DFT results

compound  space group  system  theory  remark  result
SnS₂ (0001) on a Ca₂AsI (0001) substrate  -  -  r2SCAN+rVV10 with HSE06 band edges  -  ΔEv (SnS₂ relative to Ca₂AsI) -1.79 eV; ΔEc (SnS₂ relative to Ca₂AsI) -1.62 eV
SiO₂ (001) (P4₁2₁2) on top of MnS (100)  -  -  r2SCAN+rVV10  -  work per unit area to separate the interface into two free surfaces 0.223 J/m²; shortest interatomic distance across the interface 2.00 Å; interface dipole (ID) 0.581 eV
Fm-3m KF(100) on F-43m SiGe(110), fit 2  -  -  r2SCAN+rVV10  -  work per unit area to separate the interface into two free surfaces 0.167 J/m²; shortest interatomic distance across the interface 3.35 Å; interface dipole (ID) -0.370 eV
cubic ZnS (100) on top of SrCO₃ (101)  -  -  r2SCAN+rVV10  -  work per unit area to separate the interface into two free surfaces 0.798 J/m²; shortest interatomic distance across the interface 2.01 Å; interface dipole (ID) 1.39 eV
P63mc AlN(10-10) on Pnnm RuP2(001)  -  -  r2SCAN+rVV10 with HSE06 band edges  -  ΔEv (AlN relative to RuP₂) -2.34 eV; ΔEc (AlN relative to RuP₂) 2.26 eV
Pt₂Si (112) on top of CaZrO₃ (100)  -  -  r2SCAN+rVV10  -  shortest interatomic distance across the interface 1.71 Å; interface dipole (ID) 1.75 eV
Zr₃P  P4₂/n  (120) surface  r2SCAN meta-GGA  -  γ_surf 1.87 J/m²
Y3Zr3NiSb2  P-62m  -  DFT (PBEsol)  -  atomic volume 23.4 Å³/atom
ZrC (100) on top of rhombohedral GeTe (11-20)  -  -  r2SCAN+rVV10  -  shortest interatomic distance across the interface 1.97 Å; interface dipole (ID) -0.713 eV
interface between WSi₂ and BeTe (001)  -  -  r2SCAN with HSE06 band edges  this method failed a lab check: a barrier's change between two contacts on one III–V crystal; this method failed a lab check: a barrier's change between two nitrides or other such compounds on Si or Ge  n-type barrier height 1.73 eV; p-type barrier height 0.680 eV
CaF₂ (111) on top of BeS (110)  -  -  r2SCAN+rVV10  -  work per unit area to separate the interface into two free surfaces 0.994 J/m²; shortest interatomic distance across the interface 1.53 Å; interface dipole (ID) -1.55 eV
V₃Sn (100) on top of cubic C (100)  -  -  r2SCAN+rVV10  this method failed a lab check: work of separation  work per unit area to separate the interface into two free surfaces 5.20 J/m²
Mg₂Sc₆N  Fm-3m  -  r2SCAN meta-GGA  -  K0 65 GPa
Fm-3m LiBr(100) on P-4m2 InGaP2(001) [zincblende (100)], fit 2  -  -  r2SCAN+rVV10  -  work per unit area to separate the interface into two free surfaces 0.537 J/m²; shortest interatomic distance across the interface 2.62 Å; interface dipole (ID) -0.522 eV
Ba₂ZrO₄ (001) on a ZrOS (100) substrate  -  -  r2SCAN+rVV10 with HSE06 band edges  -  ΔEv (Ba₂ZrO₄ relative to ZrOS) -1.33 eV; ΔEc (Ba₂ZrO₄ relative to ZrOS) -0.203 eV
SrO (100) on a BaGeO₃ (001) substrate  -  -  r2SCAN+rVV10 with HSE06 band edges  -  ΔEv (SrO relative to BaGeO₃) 2.08 eV; ΔEc (SrO relative to BaGeO₃) 1.35 eV